First-principles data

Crystal	Symmetry	Theory	g(E<sub>F</sub>) [per eV per atom]
Pd<sub>17</sub>In<sub>4</sub>Se<sub>4</sub>	I4/m	r2SCAN meta-GGA	0.48
Zr<sub>2</sub>Ni<sub>2</sub>Si<sub>3</sub>	Cmcm	r2SCAN meta-GGA	0.36
VCr<sub>2</sub>Mn	I4/mmm	r2SCAN meta-GGA	0.21
CaLa<sub>4</sub>Y<sub>3</sub>S<sub>8</sub>	R-3m	r2SCAN meta-GGA	0.52